Computed values

Crystal	Space group	Functional	Remark	Result
rock-salt AgCl	Fm3̄m, No. 225	GFN1-xTB (tight binding)	doubtful	hole conductivity effective mass (directional harmonic mean) 0.946 m_e
Sr4Te3O	Pm-3m	LDA	-	formation energy from the elements -1.73 eV atom⁻¹